Simulation summary

MGGAC predicts that neutral v$_{Br}$ in TlI-type TlBr (24 atoms per supercell) has a net spin magnetisation per cell of 0.997 μ_B and a maximum local spin moment of 0.104 μ_B.
r2SCAN gives Ni substituting for Zn in wurtzite ZnS in P63mc (1 in 18) a net spin magnetisation per cell of 1.999 μ_B and a maximum local spin moment of 1.369 μ_B.
PBEsol predicts that neutral v$_{In}$ (next to 3 Gd and 6 Mg) in hexagonal InGdMg in #189 (27 atoms per supercell) has a net spin magnetisation per cell of 64.6 μ_B and a maximum local spin moment of 7.089 μ_B.
PBEsol+SOC gives a Mn atom occupying an Y lattice site in M-yttrium orthoniobate (1-in-4 replacement) a net spin magnetisation per cell of 3.999 μ_B, a maximum local spin moment of 3.565 μ_B and a largest single-atom μ$_{orb}$ (magnitude) of 0.031 μ_B.
HSE06 predicts that Cd$_{Mn}$ in hexagonal MnNb$_{3}$S$_{6}$ in #182 (substitution level 1/4) has a net spin magnetisation per cell of 14.23 μ_B and a maximum local spin moment of 4.410 μ_B.
r2SCAN gives a neutral P vacancy (site 1 of 5) in InGa6P5As2 in R3m (42-atom cell) (remark: doubtful: the moment doesn't fit the electron count, so bands are partly filled on this k-mesh) a net spin magnetisation per cell of 0.875 μ_B and a maximum local spin moment of 0.096 μ_B.
BEEF-vdW gives neutral v$_{Cs}$ in tetragonal TlCs$_{2}$Cl$_{5}$ in #107 (32 atoms per supercell) a net spin magnetisation per cell of 0.999 μ_B and a maximum local spin moment of 0.057 μ_B.
r2SCAN gives Fe$_{Ni}$ (site 2 of 2) in hexagonal SnZnNi$_{6}$ in #187 (substitution level 1/18) (remark: doubtful) a net spin magnetisation per cell of 7.095 μ_B.